First-principles data

We ran r²SCAN on a Ca_{Zn}^0 center in barium calcium zinc selenide (BaCa2ZnSe4) (Cmcm, no. 63) (32-atom cell, from the pure elements) and found that its defect formation energy is -1.45 eV.

When the (10-11) surface of yttrium platinum phosphide (Y2Pt6P) (R-3m, no. 166) (14.0 Å film) is calculated with r²SCAN, the work function is 4.13 eV.

When the (100) surface of MgZn2S2Se (Imm2) (7.8 Å film) is calculated with GGA-PBEsol, the calculated smallest direct gap is 2.425 eV.

When a Hf_{i}^0 center in Hf-In compound HfIn2 (P4/mmm, no. 123) (24-atom cell, Hf-rich) is calculated with GGA-PBEsol, the defect formation energy is 0.76 eV.

We ran GGA-PBEsol on a neutral Mg vacancy in MgTiNi4 (F-43m) (24-atom cell, from the pure elements) and found that its defect formation energy is 2.18 eV.

When a Ga_{i}^0 center in Ta-Ga compound Ta6Ga5 (P63/mmc, no. 194) (44-atom cell) is calculated with HSE06, the density of states within about 0.4 eV of the Fermi level is 0.270 states/eV per atom.

When molybdenum silver chloride (MoAgCl6) (R-3, no. 148) is calculated with PBEsol+DMFT, the largest lasting moment of a d shell in the paramagnet is 0.932 μB and the largest instantaneous moment of a d shell is 1.879 μB.

We ran GGA-PBEsol on an Al_{In} center in Zr-Ir-In compound ZrIr2In (I4/mmm, no. 139) (1 in 8) and found that its substitution energy is -1.10 eV.

We ran MACE-MPA-0 (machine-learned potential) on ordered AlP0.8Sb0.2 (Imm2, no. 44) and found that its transverse speed of sound in a polycrystal is 3.764 km/s and its elastic Debye temperature is 445.3 K.

We ran LDA on a Zn_{Ga} center (site 1 of 6) in indium gallium phosphide (InGa6P7) (R3m, no. 160) (1 in 18) (remark: doubtful) and found that its calculated widest gap near the Fermi level is 0.820 eV.

When the (100) surface of arsenopyrite-type RhP2 (P21/c) (5.3 Å film) is calculated with HSE06, the calculated band gap is 0.00 eV. Measurements on bulk RhP2 (P21/c) find an optical gap of 1.0 eV (300 K, direct, approximate).

When the (110) surface of SrSc4Ni5 (P4/mmm) (4.5 Å film) is calculated with WC, the work function is 2.24 eV.

When a neutral Pt vacancy (site 1 of 2) in Ba8Pt3Pd2 (C2/m) (26-atom cell, from the pure elements) is calculated with HSE06 (remark: doubtful: it includes the strain energy of another functional's geometry), the defect formation energy is 1.25 eV.

We ran HSE06 on Sb substituting for Se in a sheet of Ga2SeS (1 in 8) and found that its lattice constant a is 3.728 Å, its lattice constant b is 6.449 Å, its height between the outermost atoms is 4.868 Å, its mean distance from the doped site to its 3 nearest neighbours is 2.579 Å and its change in area per atom is 2.216 %.

We ran HSE06 on ordered Ga0.75Al0.25P0.5Sb0.5 (Pm, no. 6) and found that its calculated widest gap near the Fermi level is 0.578 eV and its calculated gap between filled and empty levels is 0.578 eV.

We ran PET-OMat-S (machine-learned potential) on a W_{V} center in V-Mo-Ir compound V2MoIr (Fm-3m, no. 225) (1 in 16) and found that its substitution energy is 1.02 eV.